DFT results

PBEsol + Landauer transport predicts that H at the Σ3 (112)[1-10] symmetric tilt grain boundary in fcc Ir (interstitial, 2.76 solute atoms per nm²) (remark: the same calculation in r2SCAN missed its lab check on pure metals' clean boundaries; may not be converged; the boundary changed form in its last relaxation) has a solute-induced increase in specific grain boundary resistance of -0.031 fΩ m², an AR of 0.532 fΩ m², an electron reflection coefficient R (mean) of 51.7 % and a G/A (Landauer) of 0.9718 ×10¹⁵ S/m².

RPBE gives B diffusion along the Σ11 (332)[1-10] symmetric tilt grain boundary in bcc Mo (remark: the same calculation in r2SCAN missed its lab check) an energy barrier for interstitial boron migration parallel to [1-10] of 1.97 eV and an energy barrier for interstitial boron migration parallel to [11-3] of 0.83 eV.

rev-vdW-DF2 gives Ti(N(CH3)2)4 adsorbed on Si-terminated C54-TiSi2(111) precovered with 3.9 N(CH3)2 per nm² (cell cross-section 1.82 nm^2) (remark: the search may have missed a lower arrangement of the layer) a net charge of the adsorbed species by Bader analysis of 0.00 e, a ΔΦ_ads of -0.01 eV and a highest harmonic vibrational frequency of the adsorbate of 3013 cm-1.

DFT-HSE06 gives Ca on Te's site in α-TeO2 in P41212 (with the pure elements as reservoirs) (remark: not checked against measurements) a midgap formation energy of -4.61 eV, a q minimizing the formation energy E_f(q) at EF = Eg/2 above the VBM of -2 e, a formation energy at the VBM for charge state 0 of -2.81 eV and a formation energy at the VBM for charge state -2 of -0.42 eV.